Pd3Be intermetallic in Cmcm (r2SCAN structure, axes a < c < b) was studied in DFT-HSE06, where its ballistic conductance per unit area across the (111) plane equals 0.676 ×10¹⁵ S/m².

Hf3Au2Al in Fd-3m (r2SCAN structure) was studied in LAK, where its ballistic conductance per unit area across the (001) plane equals 0.268 ×10¹⁵ S/m², its ballistic conductance per unit area across the (110) plane equals 0.271 ×10¹⁵ S/m² and its ballistic conductance per unit area across the (111) plane equals 0.269 ×10¹⁵ S/m².

lithium silver germanide (Li2AgGe) in R-3m (r2SCAN structure) was studied in DFT-HSE06, where its ballistic conductance per unit area across the (0001) plane equals 0.171 ×10¹⁵ S/m², its ballistic conductance per unit area across the (10-10) plane equals 0.395 ×10¹⁵ S/m², its ballistic conductance per unit area across the (11-20) plane equals 0.386 ×10¹⁵ S/m² and its ballistic conductance per unit area across the (10-11) plane equals 0.394 ×10¹⁵ S/m².

zirconium aluminum nitride (Zr3AlN) in Cmcm (r2SCAN structure, axes a < c < b) was studied in LAK, where its ballistic conductance per unit area across the (001) plane equals 0.389 ×10¹⁵ S/m², its ballistic conductance per unit area across the (100) plane equals 0.714 ×10¹⁵ S/m², its ballistic conductance per unit area across the (010) plane equals 0.216 ×10¹⁵ S/m², its ballistic conductance per unit area across the (110) plane equals 0.688 ×10¹⁵ S/m², its ballistic conductance per unit area across the (101) plane equals 0.680 ×10¹⁵ S/m² and its ballistic conductance per unit area across the (011) plane equals 0.345 ×10¹⁵ S/m².

Zr5Al4 in P63/mcm (r2SCAN structure) was studied in DFT-PBEsol, where its ballistic conductance per unit area across the (0001) plane equals 0.519 ×10¹⁵ S/m², its ballistic conductance per unit area across the (10-10) plane equals 0.287 ×10¹⁵ S/m², its ballistic conductance per unit area across the (11-20) plane equals 0.287 ×10¹⁵ S/m² and its ballistic conductance per unit area across the (10-11) plane equals 0.475 ×10¹⁵ S/m².

Within DFT-r2SCAN, zirconium osmium silicide (ZrOsSi) in Pnma (r2SCAN structure, axes b < a < c) (remark: it has a gap, or nearly one, in some functional, so may be no metal) is found to have a ballistic conductance per unit area across the (111) plane of 0.0547 ×10¹⁵ S/m².

NbRh3 intermetallic in P6_3/mmc (r2SCAN structure) was studied in DFT-r2SCAN, where its ballistic conductance per unit area across the (0001) plane equals 0.809 ×10¹⁵ S/m², its ballistic conductance per unit area across the (10-10) plane equals 0.739 ×10¹⁵ S/m², its ballistic conductance per unit area across the (11-20) plane equals 0.735 ×10¹⁵ S/m² and its ballistic conductance per unit area across the (10-11) plane equals 0.862 ×10¹⁵ S/m².

Within r2SCAN with spin–orbit coupling, Zr5AlSn3 in P63/mcm (r2SCAN structure) is found to have a ballistic conductance per unit area across the (0001) plane of 0.471 ×10¹⁵ S/m², a ballistic conductance per unit area across the (10-10) plane of 0.227 ×10¹⁵ S/m², a ballistic conductance per unit area across the (11-20) plane of 0.229 ×10¹⁵ S/m² and a ballistic conductance per unit area across the (10-11) plane of 0.409 ×10¹⁵ S/m².